First-principles data

At the vdW-DF level, Ag substituting for Fe in CdI2-type FeBr2 (P-3m1) (11.1% Ag) (remark: doubtful) shows a density of states within about 0.4 eV of the Fermi energy of 0.767 states/eV per atom and a spin polarization near the Fermi level of -96.65 %. At the GGA-PBE level, a tantalum atom occupying a tungsten lattice site in TiWCS (P6̄m2) (1 out of 8) shows a density of states within about 0.4 eV of the Fermi energy of 0.430 states/eV per atom. At the GGA-PBEsol level, a 2D form of NbMo₃O₈ shows a density of states within about 0.4 eV of the Fermi energy of 0.127 states/eV per atom. According to TPSS, an oxygen atom occupying a nitrogen lattice site in VN (P6₃/mmc) (x_O = 25%) has a density of states within about 0.4 eV of the Fermi energy of 0.498 states/eV per atom. According to r²SCAN, Ga substituting for Ir in Sr3CdIrO6 (R-3c) (1 in 4) (remark: doubtful) has a density of states within about 0.4 eV of the Fermi energy of 0.231 states/eV per atom and a spin polarization near the Fermi level of -79.27 %. At the GGA-PBEsol level, a gallium atom occupying a tin lattice site in SnSiGe₂ (Pmn2₁) (1 out of 8) shows a density of states within about 0.4 eV of the Fermi energy of 0.097 states/eV per atom. According to r²SCAN, a neutral carbon antisite on the germanium site in Si₃CGe₂ (I4̄m2) (30-atom supercell) has a density of states within about 0.4 eV of the Fermi energy of 0.061 states/eV per atom. At the rev-vdW-DF2 level, a tungsten atom occupying a molybdenum lattice site in TaNbMo₂Al₁₂ (Pmmm) (1 out of 4) (remark: doubtful: the cells may differ in a second way, such as a distortion that only some of them made, so their differences needn't come from the stated change) shows a density of states within about 0.4 eV of the Fermi energy of 0.297 states/eV per atom.